Relaxed structures from a DFT study of NO on Se's site in free-standing monolayer InSe

They can include metastable forms and reference structures, such as a clean host or a free molecule. Learned potentials proposed many of the starting structures, and made any amorphous part.

A slab (In72NOSe71, charge +2, net moment 1 μB), relaxed in HSE06:
145
Lattice="24.2335 0 0 -12.1167 20.9868 0 0 0 21" pbc="T T F"
Se 0.081 2.395 7.284
Se 19.875 2.26 7.387
Se 2.091 6.004 7.527
Se -2.091 6.076 7.524
Se -0.011 9.446 7.735
Se 6.099 5.852 7.81
Se 18.09 5.872 7.784
Se -4.105 9.432 7.823
Se 4.086 9.412 7.834
Se 4.09 2.245 7.884
Se 8.099 2.3 7.906
Se 12.086 2.327 7.916
Se 16.076 2.328 7.879
Se 10.101 5.841 7.917
Se 14.094 5.852 7.892
Se 8.11 9.383 7.919
Se 16.11 9.396 7.927
Se -2.062 12.904 7.91
Se 2.027 12.895 7.88
Se 4.058 16.357 7.943
Se 1.974 19.816 7.91
Se 6.018 19.806 7.857
In 22.033 3.562 7.983
Se 12.114 9.383 7.961
Se -6.129 12.93 8.022
Se 6.118 12.916 7.953
Se 10.139 12.925 8.036
Se -0.036 16.354 7.955
Se 8.189 16.464 8.04
Se -2.075 19.811 7.971
Se 14.115 12.928 8.082
Se -4.124 16.381 8.059
Se -8.205 16.488 8.228
Se 12.183 16.501 8.182
Se -6.201 19.822 8.247
Se 10.279 20.131 8.396
In 1.978 3.669 8.66
In 0.035 7.062 8.843
In 18.149 3.519 8.993
In 4.056 7.049 9.003
In 20.119 7.062 8.975
In 20.058 0.166 9.054
In 6.109 3.55 9.08
In 8.087 7.034 9.139
In 16.108 7.033 9.125
In -2.036 10.531 9.071
In 2.021 10.538 9.064
In 4.008 20.979 9.133
In 12.097 0.005 9.185
In 10.099 3.515 9.178
In 14.095 3.523 9.156
In 12.106 7.028 9.181
In 10.104 10.544 9.224
In 14.117 10.535 9.244
In 18.137 10.541 9.18
In 6.085 10.555 9.157
In -0.004 14.006 9.171
In 4.045 14.021 9.181
In 2.014 17.498 9.188
In 6.063 17.533 9.209
In 8.1 0.037 9.26
In -4.052 14.012 9.254
In 8.103 14.09 9.26
In -2.033 17.496 9.258
In 4.021 0.163 9.438
In -8.11 14.055 9.362
In 12.107 14.08 9.355
In 10.131 17.625 9.414
In -0.545 1.204 9.522
In -6.083 17.452 9.451
In 14.071 17.415 9.731
Se -10.55 20.216 9.719
O 22.174 2.698 9.866
In 1.768 3.286 11.419
N 0.029 1.891 11.591
In 0.045 6.91 11.634
In 18.27 3.467 11.813
In 3.977 6.882 11.805
In 20.218 6.88 11.761
In 20.106 0.035 11.857
In 22.416 3.081 11.878
In 6.078 3.518 11.873
In 8.059 6.99 11.943
In 16.158 6.972 11.926
In -1.997 10.418 11.868
In 2.01 10.44 11.863
In 4.061 20.962 11.936
In 10.1 3.502 11.984
In 14.151 3.502 11.952
In 12.116 6.991 11.984
In 18.21 10.412 11.979
In 6.034 10.454 11.956
In 10.084 10.477 12.025
In 14.141 10.462 12.044
In 0.018 13.944 11.971
In 4.031 13.961 11.98
In 2.036 17.473 11.989
In 6.061 17.478 12.011
In 0.037 20.983 11.988
In 8.18 0.009 12.054
In -3.994 13.92 12.054
In 8.063 13.991 12.064
In -1.982 17.459 12.058
In -8.041 13.925 12.169
In 12.107 13.972 12.168
In -6.004 17.352 12.239
In 10.134 17.42 12.187
In -11.8 20.939 12.377
In -7.963 20.889 12.421
In 14.177 17.307 12.511
Se -1.904 5.539 12.778
Se 3.823 2.411 12.925
Se 1.913 5.538 12.879
Se 0.01 9.146 13.037
Se 16.247 2.345 13.113
Se 5.989 5.807 13.144
Se 18.235 5.774 13.086
Se -3.964 9.16 13.111
Se 3.984 9.195 13.104
Se 10.158 19.933 13.114
Se 12.131 2.337 13.226
Se 20.292 2.309 13.173
Se 8.025 2.362 13.239
Se 10.071 5.831 13.22
Se 14.156 5.821 13.216
Se 8.041 9.292 13.231
Se 16.187 9.268 13.239
Se -1.965 12.699 13.219
Se 2.022 12.731 13.195
Se 6.029 12.774 13.246
Se 4.044 16.295 13.246
Se 2.058 19.82 13.231
Se 6.09 19.831 13.234
Se 12.105 9.302 13.273
Se -5.99 12.71 13.31
Se 10.058 12.786 13.329
Se 0.043 16.27 13.257
Se -1.954 19.811 13.302
Se 14.14 12.768 13.366
Se -3.932 16.228 13.382
Se 8.043 16.326 13.351
Se -5.884 19.758 13.418
Se -7.956 16.187 13.604
Se 12.044 16.24 13.596
Se -9.954 19.748 13.716

A slab (In72NOSe71, charge -1), relaxed in r2SCAN+rVV10:
145
Lattice="24.0428 0 0 -12.0214 20.8217 0 0 0 21" pbc="T T F"
Se 19.926 2.225 7.62
Se -1.983 5.927 7.614
Se 0.032 2.296 7.77
Se 3.996 2.32 7.82
Se 1.997 5.796 7.834
Se -10.029 19.675 7.824
Se -6.014 19.668 7.848
Se 10.006 19.665 7.832
Se 8.008 2.322 7.872
Se 12.023 2.32 7.882
Se 16.038 2.321 7.891
Se 6.009 5.787 7.867
Se 10.025 5.786 7.885
Se 14.041 5.783 7.881
Se 18.075 5.762 7.913
Se -4.008 9.247 7.889
Se 16.038 9.244 7.881
Se 0.006 9.262 7.881
Se 4.015 9.258 7.866
Se 8.02 9.254 7.883
Se 12.029 9.252 7.89
Se -6.015 12.723 7.883
Se -2.006 12.733 7.863
Se 2.004 12.732 7.866
Se 6.015 12.723 7.883
Se 10.023 12.722 7.884
Se 14.028 12.72 7.887
Se -8.024 16.199 7.872
Se -4.012 16.197 7.869
Se -0.003 16.198 7.875
Se 4.003 16.193 7.866
Se 8.017 16.189 7.868
Se 12.019 16.196 7.869
Se -2.007 19.67 7.868
Se 1.997 19.665 7.864
Se 6.008 19.657 7.88
In 21.965 3.517 8.653
In 3.986 0.015 9.11
In 8 0.002 9.135
In 12.02 0.001 9.146
In 16.025 0.001 9.143
In 20.051 0.043 9.112
In 18.128 3.417 9.145
In 5.975 3.461 9.132
In -3.909 6.89 9.144
In -0.032 6.907 9.111
In 3.985 6.933 9.132
In -2.006 10.416 9.143
In 2.009 10.414 9.141
In -4.007 13.884 9.147
In -0.004 13.88 9.145
In 4.005 13.884 9.147
In 6.012 17.347 9.141
In -10.027 17.389 9.133
In -6.019 17.365 9.135
In -2.01 17.357 9.144
In 2.004 17.357 9.145
In 10.016 17.377 9.134
In 24.028 0.004 9.154
In 1.996 3.481 9.152
In 10.011 3.467 9.154
In 14.038 3.468 9.159
In 8.007 6.933 9.151
In 12.037 6.933 9.159
In 16.06 6.925 9.156
In -6.001 10.404 9.16
In 6.009 10.406 9.154
In 10.023 10.409 9.16
In 14.041 10.404 9.16
In -8.013 13.892 9.156
In 8.019 13.886 9.155
In 12.025 13.892 9.153
O 21.367 3.866 10.526
In 3.97 0.024 11.899
In 7.989 0.006 11.919
In 12.019 0.003 11.931
In 16.032 0.008 11.924
In 20.055 0.059 11.918
In -0.039 0.334 11.932
In 1.697 3.337 11.93
In 18.208 3.413 11.921
In 5.909 3.457 11.918
In 9.995 3.464 11.938
In 14.057 3.464 11.941
In -3.867 6.821 11.921
In -0.043 6.895 11.916
In 3.952 6.884 11.917
In 7.997 6.927 11.936
In 12.036 6.93 11.945
In 16.071 6.918 11.936
In -5.988 10.389 11.942
In -2.008 10.406 11.924
In 2.007 10.406 11.921
In 5.999 10.395 11.939
In 10.02 10.411 11.944
In 14.043 10.405 11.945
In -8.019 13.907 11.94
In -4.009 13.884 11.932
In -0.005 13.877 11.931
In 4.005 13.883 11.931
In 8.023 13.9 11.939
In 12.025 13.905 11.937
In -10.056 17.448 11.92
In -6.028 17.372 11.92
In -2.014 17.359 11.928
In 2.006 17.359 11.93
In 6.018 17.353 11.921
In 10.041 17.429 11.918
In -1.821 3.369 12.307
N -0.036 2.336 12.565
Se 3.88 2.325 13.159
Se 7.959 2.323 13.182
Se 12.02 2.318 13.201
Se 16.086 2.324 13.173
Se 1.948 5.71 13.159
Se 18.096 5.749 13.157
Se 5.983 5.773 13.194
Se 10.014 5.782 13.208
Se 14.049 5.781 13.215
Se -3.986 9.201 13.175
Se 0.005 9.24 13.166
Se 3.993 9.218 13.192
Se 8.012 9.247 13.21
Se 16.044 9.237 13.216
Se 12.028 9.251 13.213
Se -6.014 12.725 13.202
Se -2.007 12.725 13.207
Se 2.003 12.722 13.203
Se 6.013 12.724 13.2
Se 10.024 12.731 13.211
Se 14.026 12.73 13.209
Se -8.049 16.24 13.184
Se -4.023 16.205 13.197
Se -0.005 16.199 13.197
Se 4.01 16.198 13.203
Se 8.04 16.227 13.192
Se 12.019 16.225 13.196
Se -6.041 19.684 13.187
Se -2.019 19.676 13.197
Se 2.003 19.67 13.206
Se 6.026 19.669 13.169
Se -10.091 19.773 13.158
Se 10.056 19.751 13.163
Se 20.053 2.241 13.382
Se -1.931 5.809 13.386

A slab (In72NOSe71, charge -2, net moment 1 μB), relaxed in r2SCAN+rVV10:
145
Lattice="24.0428 0 0 -12.0214 20.8217 0 0 0 21" pbc="T T F"
Se -0.015 2.462 7.428
Se 4.137 2.235 7.725
Se 19.929 2.242 7.758
Se 2.03 5.923 7.841
Se -2.007 5.939 7.852
Se 8.03 2.324 7.963
Se 12.024 2.326 7.979
Se 16.021 2.323 7.967
Se 5.991 5.828 7.97
Se 10.021 5.792 7.959
Se 14.025 5.791 7.957
Se 18.051 5.818 7.951
Se -4.004 9.314 7.967
Se 4.009 9.296 8
Se 8.023 9.281 7.964
Se 12.025 9.274 7.977
Se 16.028 9.281 7.964
Se -1.989 12.716 8.002
Se 1.998 12.713 8.006
Se -6.024 12.774 7.996
Se 6.027 12.77 7.997
Se 10.032 12.762 8.01
Se 14.017 12.762 8.009
Se -4.013 16.193 8.006
Se 0.003 16.188 8.002
Se 4.017 16.192 8.01
Se -8.07 16.267 8.046
Se 8.07 16.263 8.047
Se -6.004 19.641 7.966
Se 6.004 19.641 7.971
Se -1.997 19.662 7.964
Se 2.001 19.662 7.967
Se 12.023 16.261 8.097
Se 10.071 19.744 8.084
Se -10.084 19.759 8.095
Se 0.008 9.17 8.17
In 2.058 3.502 8.807
In 21.997 3.528 8.851
In -0.02 0.453 9.086
In 8.011 0.004 9.225
In 12.023 0.005 9.24
In 16.033 0.004 9.231
In 20.009 0.045 9.237
In 4.035 0.053 9.228
In 5.962 3.476 9.169
In 14.034 3.483 9.25
In 18.084 3.479 9.179
In 12.024 6.947 9.236
In 8.007 6.955 9.231
In 16.044 6.951 9.224
In -6.002 10.435 9.248
In 10.014 3.485 9.25
In -3.976 6.991 9.261
In 3.969 6.973 9.299
In -2.008 10.408 9.344
In 6.014 10.435 9.255
In 10.016 10.427 9.255
In 14.034 10.427 9.253
In -8.021 13.93 9.28
In -3.985 13.87 9.278
In 0.004 13.866 9.291
In 3.992 13.869 9.283
In 8.024 13.926 9.281
In 12.025 13.915 9.307
In -6.014 17.358 9.286
In -2.002 17.356 9.261
In 2.006 17.356 9.263
In 6.016 17.357 9.289
In 2.013 10.411 9.359
In 10.05 17.446 9.397
In -10.05 17.453 9.395
In 0.019 6.8 9.455
N -0.029 1.225 11.09
In 1.607 2.768 11.43
In -1.62 2.89 11.509
In 8.003 0.01 12.007
In 12.023 0.011 12.023
In 16.044 0.007 12.013
In 5.799 3.475 11.957
In 9.968 3.475 12.034
In 14.076 3.473 12.034
In 18.242 3.472 11.968
In 7.992 6.921 12.011
In 12.025 6.922 12.022
In 16.058 6.917 12.004
In -5.977 10.4 12.03
In 5.995 10.413 12.034
In 10.01 10.392 12.038
In 14.042 10.392 12.036
In -2 17.364 12.045
In 2.004 17.363 12.048
In 12.015 20.149 12.021
In -8.012 20.794 12.03
In 8.019 20.773 12.034
In -3.887 6.936 12.051
In 3.872 6.929 12.097
In -1.931 10.338 12.127
In 1.937 10.335 12.14
In -7.994 13.871 12.063
In -3.973 13.855 12.065
In 0.003 13.863 12.08
In 3.979 13.852 12.071
In 8.003 13.873 12.063
In 12.026 13.865 12.089
In -6.004 17.342 12.071
In 6.006 17.337 12.074
O 0.055 3.85 12.214
In 0.048 6.042 12.203
In -9.993 17.337 12.172
In 10.001 17.334 12.175
Se 3.678 2.334 13.107
Se 20.342 2.303 13.127
Se 7.887 2.34 13.226
Se 16.154 2.338 13.233
Se 6 5.76 13.242
Se 18.053 5.765 13.24
Se -0.004 9.044 13.224
Se 12.022 2.331 13.281
Se 10.015 5.786 13.299
Se 14.037 5.785 13.296
Se 8.012 9.235 13.296
Se 12.027 9.238 13.299
Se 16.042 9.231 13.29
Se -4.03 9.266 13.332
Se 4.051 9.286 13.334
Se -5.999 12.713 13.323
Se 6.01 12.722 13.33
Se 10.01 12.699 13.332
Se 14.043 12.697 13.332
Se -3.987 16.193 13.325
Se 0.001 16.215 13.321
Se 3.989 16.19 13.329
Se -5.99 19.672 13.316
Se -2.008 19.695 13.3
Se 2.009 19.694 13.303
Se 5.99 19.664 13.323
Se -2.2 5.642 13.398
Se -1.991 12.721 13.357
Se 1.993 12.721 13.364
Se -7.962 16.151 13.387
Se 7.969 16.15 13.388
Se 12.027 16.152 13.409
Se -9.881 19.619 13.498
Se 9.884 19.608 13.512
Se 2.197 5.778 13.572

A slab (In72NOSe71, charge -2, net moment 1 μB), relaxed in r2SCAN+rVV10:
145
Lattice="24.0428 0 0 -12.0214 20.8217 0 0 0 21" pbc="T T F"
Se -0.036 2.381 7.462
Se 4.127 2.235 7.593
Se 19.954 2.258 7.667
Se -1.986 5.941 7.726
Se 2.03 5.922 7.706
Se 8.018 2.331 7.837
Se 12.02 2.331 7.838
Se 16.029 2.331 7.843
Se 5.983 5.827 7.843
Se 10.017 5.794 7.812
Se 14.022 5.791 7.809
Se 18.046 5.805 7.804
Se -4.004 9.325 7.802
Se 8.02 9.279 7.809
Se 12.025 9.272 7.818
Se 16.032 9.278 7.811
Se -6.022 12.777 7.839
Se 6.021 12.776 7.833
Se 10.028 12.759 7.848
Se 14.021 12.759 7.848
Se -6.023 19.656 7.834
Se -2.005 19.673 7.825
Se 2 19.674 7.829
Se 6.014 19.66 7.837
Se 4.007 9.294 7.87
Se -1.992 12.732 7.853
Se 1.999 12.726 7.862
Se -4.021 16.209 7.864
Se 0 16.204 7.856
Se 4.017 16.207 7.868
Se 12.023 16.245 7.888
Se -8.063 16.268 7.893
Se 8.058 16.265 7.892
Se 0.012 9.199 7.985
Se -10.144 19.793 8.112
Se 10.115 19.774 8.092
In 2.064 3.504 8.694
In -2.046 3.548 8.8
In 5.946 3.475 9.047
In 8.002 0.009 9.092
In 12.017 0.012 9.101
In 16.033 0.01 9.1
In 4.042 0.078 9.133
In 19.993 0.063 9.145
In 10.01 3.49 9.111
In 14.031 3.487 9.109
In 18.091 3.481 9.069
In 12.022 6.949 9.085
In 16.043 6.949 9.073
In -3.98 6.997 9.083
In 8.006 6.958 9.087
In -5.999 10.439 9.092
In 6.018 10.444 9.1
In 10.016 10.425 9.095
In 14.034 10.425 9.094
In -8.02 13.925 9.124
In -3.991 13.883 9.127
In 0.003 13.882 9.141
In 3.997 13.88 9.134
In 8.02 13.921 9.12
In 12.024 13.917 9.136
In -6.018 17.375 9.149
In -2.006 17.367 9.119
In 2.003 17.367 9.122
In 3.963 6.969 9.173
In -2.003 10.414 9.172
In 2.005 10.42 9.204
In 6.015 17.374 9.15
In 10.054 17.395 9.225
In 13.986 17.405 9.227
In -0.037 0.445 9.265
In 0.034 6.843 9.306
N -0.051 1.377 11.152
In 1.624 2.879 11.332
In -1.66 3.194 11.513
In 5.792 3.485 11.84
In 3.995 0.015 11.928
In 7.992 0.015 11.875
In 12.015 0.017 11.885
In 16.04 0.01 11.883
In 9.965 3.484 11.895
In 14.063 3.479 11.894
In 18.229 3.469 11.863
In 7.999 6.934 11.866
In 12.022 6.929 11.871
In 16.046 6.921 11.853
In -3.936 6.955 11.869
In -5.98 10.408 11.874
In 6.011 10.443 11.878
In 10.013 10.397 11.878
In 14.041 10.396 11.876
In -7.997 13.878 11.907
In -3.983 13.87 11.912
In 0.001 13.877 11.928
In 3.984 13.864 11.921
In 8.006 13.886 11.902
In 12.027 13.871 11.922
In -6.019 17.366 11.934
In -2.008 17.374 11.904
In 2 17.372 11.907
In 6.012 17.359 11.935
In 8.021 20.805 11.93
In 3.893 6.952 11.977
In 1.947 10.349 11.986
In -1.939 10.354 11.955
In 10.038 17.314 11.997
In 14.01 17.322 11.999
O 0.132 4.046 12.086
In 0.116 6.226 12.092
In -0.033 0.315 12.977
Se 3.677 2.376 13.023
Se 7.889 2.348 13.091
Se 12.013 2.336 13.144
Se 16.129 2.343 13.105
Se 20.308 2.317 13.06
Se 6.017 5.776 13.113
Se 18.041 5.784 13.104
Se -0.011 9.094 13.107
Se 12.028 9.247 13.144
Se 16.041 9.239 13.133
Se 8.017 9.251 13.145
Se -2.195 5.645 13.163
Se 10.017 5.797 13.157
Se 14.03 5.795 13.152
Se -4.026 9.268 13.172
Se 4.068 9.327 13.181
Se -6.003 12.718 13.17
Se -1.998 12.727 13.196
Se 1.992 12.733 13.208
Se 6.02 12.746 13.182
Se 10.012 12.706 13.165
Se 14.039 12.701 13.169
Se -7.988 16.162 13.22
Se -4 16.202 13.178
Se -0.005 16.221 13.177
Se 3.992 16.2 13.18
Se 7.991 16.166 13.217
Se -5.996 19.686 13.193
Se -2.014 19.7 13.163
Se 1.999 19.699 13.166
Se 5.98 19.673 13.199
Se 12.025 16.136 13.278
Se 9.865 19.548 13.337
Se -9.888 19.575 13.311
Se 2.215 5.927 13.538

A slab (In72NOSe71, charge -2, net moment 1 μB), relaxed in r2SCAN+rVV10:
145
Lattice="24.0428 0 0 -12.0214 20.8217 0 0 0 21" pbc="T T F"
Se 0.004 2.284 7.374
Se 4.039 2.291 7.455
Se 8.022 2.309 7.545
Se -2.026 5.779 7.54
Se 1.984 5.796 7.495
Se 5.995 5.785 7.543
Se 12.042 16.182 7.532
Se -9.991 19.642 7.494
Se -5.964 19.64 7.518
Se 10.029 19.654 7.504
Se 12.033 2.319 7.587
Se 20.011 2.332 7.64
Se 10.003 5.79 7.564
Se 14.013 5.789 7.586
Se -4.01 9.21 7.621
Se 16.031 9.245 7.581
Se -0.003 9.251 7.565
Se 3.997 9.251 7.575
Se 7.996 9.262 7.567
Se 12.008 9.262 7.569
Se -5.994 12.696 7.591
Se -1.987 12.709 7.581
Se 2.02 12.728 7.593
Se 6.007 12.732 7.589
Se 10.007 12.733 7.565
Se 14.037 12.718 7.555
Se -7.992 16.176 7.559
Se -3.972 16.175 7.566
Se 0.034 16.196 7.589
Se 4.035 16.216 7.608
Se 8.011 16.212 7.584
Se -1.959 19.662 7.576
Se 2.047 19.69 7.621
Se 6.021 19.696 7.604
Se 16.076 2.356 7.707
Se 18.02 5.729 7.699
In 1.981 3.43 8.688
In 0.015 0.023 8.755
In -1.921 3.444 8.82
In 5.989 3.455 8.794
In 10.011 3.472 8.837
In -0.022 6.913 8.82
In 3.968 6.914 8.82
In 7.989 6.94 8.831
In 12.005 6.946 8.847
In 10.001 10.42 8.84
In 14.023 10.41 8.839
In -8.004 13.868 8.845
In 12.029 13.883 8.821
In -5.985 17.342 8.819
In -10.006 17.358 8.811
In 10.049 17.369 8.814
In -7.992 20.811 8.753
In -3.986 20.814 8.817
In 12.049 0.011 8.876
In 16.068 0.02 8.932
In 14.018 3.489 8.893
In 16.009 6.942 8.884
In 20.055 6.89 8.916
In -2 10.391 8.86
In 1.99 10.402 8.853
In 5.993 10.413 8.855
In 18.034 10.383 8.881
In -3.989 13.866 8.853
In 0.01 13.878 8.86
In 4.015 13.9 8.874
In 8.013 13.902 8.856
In -1.979 17.347 8.851
In 2.028 17.368 8.878
In 6.034 17.397 8.89
In 8.067 20.814 8.883
In 18.088 3.448 9.078
In 1.862 3.318 11.476
In -7.975 20.807 11.542
In 0.059 0.176 11.563
In -1.737 3.184 11.605
In 5.933 3.45 11.583
In 9.958 3.474 11.623
In -0.074 6.835 11.612
In 3.922 6.862 11.61
In 7.964 6.937 11.618
In 11.975 6.958 11.635
In -2.002 10.372 11.646
In 1.978 10.379 11.641
In 5.974 10.402 11.643
In 9.987 10.428 11.627
In 14.003 10.435 11.625
In -8.005 13.882 11.634
In -3.988 13.864 11.64
In 0.012 13.873 11.649
In 8.014 13.923 11.643
In 12.033 13.882 11.607
In -5.986 17.344 11.606
In -1.98 17.347 11.639
In -10.014 17.393 11.603
In 10.104 17.378 11.599
In -3.99 20.816 11.605
In 12.049 0.014 11.665
In 16.092 0.068 11.721
In 20.291 0.099 11.669
In 13.945 3.505 11.671
In 20.048 6.812 11.709
In 15.96 7 11.662
In 18.04 10.374 11.671
In 4.022 13.916 11.662
In 2.036 17.374 11.665
In 6.077 17.485 11.681
In 18.03 3.497 11.901
O 0.152 2.242 12.054
N 21.028 1.843 12.571
Se 3.91 2.285 12.818
Se 1.927 5.618 12.829
Se -9.992 19.737 12.832
Se 7.943 2.31 12.873
Se 11.935 2.33 12.931
Se -1.982 5.55 12.888
Se 5.962 5.755 12.873
Se 9.966 5.79 12.898
Se 13.958 5.826 12.939
Se -3.986 9.196 12.919
Se -0.011 9.171 12.895
Se 3.975 9.19 12.891
Se 7.99 9.249 12.902
Se 11.992 9.279 12.899
Se 15.981 9.312 12.94
Se -5.999 12.718 12.91
Se -1.989 12.7 12.917
Se 2.018 12.709 12.912
Se 6.018 12.726 12.915
Se 10.02 12.743 12.896
Se 14.023 12.739 12.905
Se -8.005 16.217 12.875
Se -3.992 16.187 12.901
Se 0.023 16.192 12.92
Se 4.066 16.245 12.923
Se 8.075 16.247 12.894
Se 12.072 16.174 12.887
Se 10.232 19.635 12.894
Se -5.995 19.661 12.868
Se -1.996 19.665 12.906
Se 2.035 19.681 12.941
Se 6.16 19.817 12.93
Se 15.873 2.358 12.998
Se 17.922 5.927 12.99
Se 19.72 2.655 13.626

A slab (In72NOSe71, charge +2, net moment 1 μB), relaxed in HSE06:
145
Lattice="24.2335 0 0 -12.1167 20.9868 0 0 0 21" pbc="T T F"
Se 0.106 2.32 7.384
Se 19.901 2.232 7.468
Se -2.075 6.032 7.578
Se 2.092 5.965 7.599
Se 4.137 2.32 7.81
Se 6.115 5.866 7.836
Se 18.102 5.854 7.822
Se 0.002 9.419 7.77
Se 8.124 2.317 7.9
Se 12.107 2.325 7.935
Se 16.094 2.318 7.922
Se 10.113 5.845 7.938
Se 14.105 5.845 7.921
Se -4.089 9.404 7.85
Se 4.091 9.398 7.869
Se 16.117 9.382 7.947
Se -2.042 12.876 7.921
Se 2.043 12.878 7.911
Se 2.005 19.807 7.94
Se 6.048 19.8 7.93
In 22.073 3.518 8.049
Se 8.117 9.383 7.95
Se 12.117 9.377 7.985
Se -6.117 12.906 8.017
Se 6.123 12.907 7.993
Se -4.083 16.348 8.019
Se -0.007 16.338 7.965
Se 4.078 16.349 7.986
Se -2.024 19.803 7.953
Se 10.137 12.918 8.067
Se 14.112 12.916 8.088
Se 8.198 16.462 8.111
Se -6.079 19.787 8.099
Se -8.188 16.457 8.17
Se 12.153 16.486 8.191
Se 10.311 20.117 8.52
In 2.008 3.62 8.721
In 0.039 7.044 8.894
In 18.16 3.51 9.043
In 4.069 7.037 9.043
In 20.132 7.04 9.012
In 20.077 0.153 9.148
In 6.134 3.556 9.09
In -2.024 10.512 9.097
In 2.028 10.523 9.1
In 8.141 0.032 9.22
In 12.12 -0.001 9.2
In 4.095 0.115 9.174
In 10.117 3.515 9.192
In 14.107 3.518 9.187
In 8.102 7.035 9.169
In 12.116 7.025 9.208
In 16.117 7.025 9.154
In 6.089 10.544 9.193
In 18.148 10.528 9.193
In -4.04 13.996 9.244
In 0.006 13.993 9.187
In 4.052 14.01 9.22
In -2.017 17.486 9.24
In 2.026 17.488 9.217
In 4.021 20.973 9.181
In 10.111 10.539 9.255
In 14.124 10.529 9.26
In -8.1 14.047 9.345
In 8.108 14.073 9.306
In 6.067 17.522 9.275
Se -10.411 20.175 9.346
In 12.115 14.076 9.372
In -6.059 17.442 9.368
In 10.147 17.598 9.491
In 14.101 17.475 9.63
In -0.504 1.159 9.655
O 22.215 2.673 9.94
In 1.805 3.258 11.492
N 0.022 1.874 11.719
In 0.048 6.912 11.683
In 3.987 6.877 11.844
In 20.213 6.883 11.802
In 22.4 3.108 11.938
In 6.069 3.508 11.884
In 18.255 3.473 11.864
In -1.995 10.417 11.894
In 2.011 10.433 11.899
In 8.158 0.004 12.013
In 20.064 0.039 11.954
In 10.1 3.497 11.997
In 14.146 3.499 11.984
In 8.065 6.982 11.972
In 12.119 6.987 12.01
In 16.157 6.973 11.956
In 6.035 10.444 11.992
In 18.209 10.416 11.993
In -4 13.924 12.045
In 0.013 13.94 11.988
In 4.028 13.952 12.019
In -1.994 17.457 12.041
In 2.026 17.466 12.018
In 0.019 20.978 12.004
In 4.036 20.959 11.984
In 10.087 10.47 12.056
In 14.144 10.461 12.06
In 8.06 13.974 12.109
In 6.048 17.469 12.075
In -8.043 13.932 12.152
In 12.109 13.962 12.183
In -6.019 17.363 12.158
In -8.024 20.907 12.178
In 10.129 17.4 12.265
In 14.145 17.288 12.402
In 0.137 0.041 12.715
Se -1.906 5.553 12.842
Se 1.917 5.533 12.916
Se 3.846 2.373 12.962
Se 18.23 5.781 13.131
Se -3.968 9.167 13.139
Se 0.008 9.15 13.079
Se 3.984 9.189 13.143
Se 8.023 2.343 13.229
Se 12.124 2.329 13.247
Se 16.236 2.342 13.16
Se 20.281 2.326 13.24
Se 5.998 5.791 13.17
Se 10.077 5.821 13.245
Se 14.157 5.819 13.246
Se -1.978 12.706 13.229
Se 2.012 12.727 13.225
Se 8.046 9.285 13.264
Se 12.114 9.299 13.298
Se 16.19 9.272 13.259
Se -5.995 12.723 13.307
Se 6.023 12.761 13.288
Se -3.964 16.246 13.347
Se 0.02 16.269 13.266
Se 4.025 16.284 13.291
Se -5.974 19.781 13.292
Se -1.99 19.806 13.288
Se 2.03 19.812 13.264
Se 6.047 19.821 13.306
Se 10.037 19.892 13.309
Se 10.067 12.78 13.362
Se 14.152 12.771 13.373
Se 8.031 16.306 13.41
Se -7.975 16.221 13.537
Se 12.076 16.233 13.616
Se -9.956 19.755 13.591
